HSE06+D3 predicts that an isolated sheet of TiCl$_2$ [Fmm2, No. 42] (thickness of 4 layers) has an electron affinity (EA) of 3.11 eV.
DFT (r2SCAN) predicts that Sc4TaP3N2 [Imm2] has a D$_{calc}$ of 5.242 g cm⁻³, an average nearest-neighbor distance of 2.381 Å, an a of 3.422 Å, a b-axis length of 5.001 Å, a c of 17.83 Å and a mean bond length at the N site for 6-fold coordination of 2.386 Å.